Crystal	Space group	Case	Functional	avg. NN distance rNN [angstrom]	Slab thickness between the outermost nuclei [angstrom]	min. internuclear distance [angstrom]
Ca2Cu3O5	Cmmm	(100) surface, 3.8 Å film	DFT-r2SCAN	1.960	2.338	1.853